Calculated properties

With HSE06, we obtain for A15 V3Ge in Pm-3n (+0.5% uniaxial strain along [110]) a calculated energy gap of 0.00 eV. As measured, unstrained V3Ge (A15, Pm-3n) has a band gap of 0 eV (a metal, no gap).